Compound & System & Functional & Remark & Result \\
\hline
shorted FeCAP made of (001)-oriented Pca21 HfO$_2$ and W(110) electrodes & 8 cation planes thick, bcc W strained to fit the film, abrupt single-domain model, polarization counted from cubic fluorite, with 1/2 O added and 1/2 H added for each outermost cation at its top interface, polarized toward the top interface & r2SCAN+rVV10 & not checked against measurements & out-of-plane electric field E$_z$ inside the film (negative if antiparallel to P) 1.5 MV/cm \\
zero-bias junction of FE Hf$_{0.5}$Zr$_{0.5}$O$_2$(001) (Pca2_1) with Ta-terminated TaN(111) on both sides & 8 cation planes thick, ordered alloy, rock-salt TaN strained to fit the film, abrupt single-domain model, polarization counted from cubic fluorite, with 1/2 O removed and 1/2 F added for each outermost cation at its top interface, polarized toward the top interface & RPBE on r2SCAN+rVV10 geometries & not checked against measurements; an electrode reconstructed & out-of-plane electric field E$_z$ inside the film (negative if antiparallel to P) 3.8 MV/cm \\
shorted FeCAP made of (001)-oriented Pca21 Hf$_{0.5}$Zr$_{0.5}$O$_2$ and W(110) electrodes & 8 cation planes thick, ordered alloy, bcc W strained to fit the film, abrupt single-domain model, polarization counted from cubic fluorite, with Mg in place of all the outermost cations and 1 O removed for each outermost cation at its top interface, polarized away from the top interface & PBEsol on r2SCAN+rVV10 geometries & not checked against measurements; the film became distorted at an interface & out-of-plane electric field E$_z$ inside the film (negative if antiparallel to P) -4.2 MV/cm \\
a shorted capacitor of polar (Pca21) HfO2 (111) between Ru(0001) electrodes & 6 cation planes thick, hcp Ru strained to fit the film, abrupt single-domain model, polarization counted from cubic fluorite, with 1 O removed for each outermost cation at its top interface, polarized away from the top interface & TASK on r2SCAN+rVV10 geometries & not checked against measurements & out-of-plane electric field E$_z$ inside the film (negative if antiparallel to P) 3.5 MV/cm \\
a shorted capacitor of polar (Pca21) Hf0.5Zr0.5O2 (001) between Ti-ended TiN(111) electrodes & 8 cation planes thick, ordered alloy, rock-salt TiN strained to fit the film, abrupt single-domain model, polarization counted from cubic fluorite, with Pt in place of the metal of the electrode's first plane at its top interface, polarized toward the top interface & TASK on r2SCAN+rVV10 geometries & not checked against measurements; an electrode reconstructed & out-of-plane electric field E$_z$ inside the film (negative if antiparallel to P) 10.8 MV/cm \\
zero-bias junction of FE HfO$_2$(001) (Pca2_1) with Ti-terminated TiN(111) on both sides & 8 cation planes thick, rock-salt TiN strained to fit the film, abrupt single-domain model, polarization counted from cubic fluorite, with 1/2 O added for each outermost cation at its top interface, polarized toward the top interface & LDA on r2SCAN+rVV10 geometries & not checked against measurements & out-of-plane electric field E$_z$ inside the film (negative if antiparallel to P) -0.7 MV/cm \\
a shorted capacitor of tetragonal (P4mm) PbZr0.5Ti0.5O3 (001) between Ir-ended IrAl(001) electrodes & 16 cation planes thick, ending in (Zr,Ti)O2 below and PbO above, ordered alloy, CsCl-type IrAl strained to fit the film, abrupt single-domain model, polarized away from the top interface & r2SCAN+rVV10 & not checked against measurements; the electrode is strained by up to 5.7%; carriers spilled into the film in r2SCAN+rVV10, so barriers and fields reflect a pinned band edge, not the interface & out-of-plane electric field E$_z$ inside the film (negative if antiparallel to P) -4.8 MV/cm \\
shorted capacitor of tetragonal (P42/nmc) Hf0.5Zr0.5O2 (100) between O-ended RuO2(100) electrodes & 8 cation planes thick, ordered alloy, clamped to the polar phase's lattice, pseudocubic indices, fourfold axis in the plane along the polar phase's long axis, rutile RuO2 strained to fit the film, abrupt single-domain model & RPBE on r2SCAN+rVV10 geometries & not checked against measurements; an electrode reconstructed & OOP electric field magnitude in the film 0.2 MV/cm \\